First-principles data

We ran r2SCAN on Al₂Ru₃Fe (P3̄m1, #164) and found that its bulk modulus B is 227 GPa.